Calculated properties

rVV10 gives Zn4Te3Se [R-3m] an elastic constant C33 of 29.25 GPa, an elastic constant C44 of 7.26 GPa, a highest zone-centre vibration of the computed cell of 191.2 cm⁻¹, an energy of mixing from ZnTe and ZnSe in the R-3m structure of 7.230 meV/atom and a Poisson's ratio (Hill average) of 0.276.

PBEsol predicts that a neutral S-on-Ag antisite in SrLaAgS2Te [Cmcm] (36-atom cell) (remark: doubtful) has a net spin moment of the cell of 0.330 μB and a largest spin moment on one atom of 0.064 μB.

vdW-DF gives a C_N center in orthorhombic AuTi3N [Cmcm] (1 in every 6 substituted) (remark: doubtful: it includes the strain energy of another functional's geometry) a substitution energy of 2.0 eV.

HISS predicts that a tetragonal SnCd3Se4(100) slab [I-42m] (9.4 Å thick layer) (remark: doubtful: it includes the strain energy of another functional's geometry) has a surface energy of 0.6 J/m2.

PET-OMat-S (machine-learned potential) predicts that Ni8InAu3Zn4 [Immm] has an energy of formation of -0.1 eV/atom.

rev-vdW-DF2 predicts that a sheet of Hf2ZrNbS8 [Pm] (2 layers) has a density of states within about 0.2 eV of the Fermi level of 0.348 states/eV per atom.

HSE06 predicts that the (110) surface of B2PAs [I-42d] (9.8 Å film) has a calculated band gap of 1.2 eV.

r2SCAN gives a Hg_Al center in double perovskite strontium aluminum niobate (1 in every 4 substituted) a lattice constant a of 7.902 Å, a mean distance from the doped site to its 6 nearest neighbours of 2.136 Å and a change in volume per atom of 4.497 %.

PBEsol predicts that monoclinic CoTiSi [P2_1/m] has a lattice constant a of 6.037 Å, a lattice constant b of 3.646 Å, a lattice constant c of 10.34 Å, a density of 5.909 g/cm³, a mean distance to the nearest neighbour of 2.368 Å and a β of the conventional cell of 90.33 °.

HSE06 predicts that a two-dimensional (2D) nanosheet of monoclinic MnGeCl4 [C2/m] (layer count 2) has an ionization energy of 7.4 eV.

LAK predicts that a tetragonal AuRuTa(110) slab [I4mm] (7.0 Å thick layer) (remark: doubtful: it includes the strain energy of another functional's geometry) has a surface energy of 1.6 J/m2.

PET-OMAD-S (machine-learned potential) predicts that tetragonal NbZr3HfN5 [I4mm] has a shear modulus (Hill average) of 141.0 GPa, a Young's modulus (Hill average) of 357.7 GPa, an elastic constant C11 of 429.6 GPa, an elastic constant C12 of 225.9 GPa, an elastic constant C13 of 119.3 GPa and an elastic constant C33 of 528.2 GPa.

r2SCAN predicts that Cd substituting for Sn (site 2 of 2) in FeSn2 [Fmmm] (1 in 24) (remark: doubtful: it includes the strain energy of another functional's geometry) has a substitution energy of 0.2 eV.

HISS gives a vanadium-for-titanium substitution (site 1 of 3) in monoclinic Sn2Ti5 [C2/m] (1 in every 20 substituted) a density of states within about 0.4 eV of the Fermi level of 0.282 states/eV per atom, a spin polarisation near the Fermi level of 10.75 %, a net spin moment of the cell of 3.374 μB and a largest spin moment on one atom of 2.749 μB.

optB88-vdW gives a Ga_Sb center in rhombohedral diantimony tritelluride [R-3m] (1 in every 14 substituted) (remark: doubtful: it includes the strain energy of another functional's geometry) a substitution energy of 0.1 eV.

N12 predicts that a Cl_Se center (site 1 of 6) in triclinic ZnCs2P2Se6 [P-1] (1 in every 24 substituted) (remark: doubtful: it includes the strain energy of another functional's geometry) has a substitution energy of -0.1 eV.